crystal & system & functional & remark & nuclear quadrupole coupling constant C_Q of ¹⁷O [MHz] \\
\hline
low-density a-InGaZnO$_4$ (ρ = 4.75 g/cm³) & O atom (bonded to 1 In and 2 Ga at 1.84 to 2.11 Å) (the higher in coupling of 2 such), melt-quench model no. 5, without defects & HSE06 on r2SCAN geometries & such values missed their lab check; a learned potential made the glass & 5.63 \\